Calculations on the etch step (*CH2)SiF3 + HCl(g) → *CH3 + SiClF3(g) (HCl breaking the last Si-C back bond) on SiO₂(101) surface in the α-cristobalite phase with a silanol number of 4.9 OH/nm² (single silanols) (1.63 nm² surface cell) with transition-state theory on HSE06-D3(BJ)//r2SCAN+rVV10 with a ωB97M-V cluster correction (remark: r2SCAN+rVV10 missed its lab check on barriers) yield a base-10 logarithm of the reaction rate in s⁻¹ per unoccupied site, starting from the gaseous reactant at 1 Torr and 25 °C of -29.3, a base-10 logarithm of the reaction rate in s⁻¹ per unoccupied site, starting from the gaseous reactant at 1 Torr and 250 °C of -15.9, a base-10 logarithm of the reaction rate in s⁻¹ per unoccupied site, starting from the gaseous reactant at 1 Torr and 600 °C of -8.6, a base-10 logarithm of the first-order rate constant in s⁻¹ for reaction of the adsorbed reactant at 25 °C of -26.7, a base-10 logarithm of the first-order rate constant in s⁻¹ for reaction of the adsorbed reactant at 250 °C of -10.2 and a base-10 logarithm of the first-order rate constant in s⁻¹ for reaction of the adsorbed reactant at 600 °C of -1.5.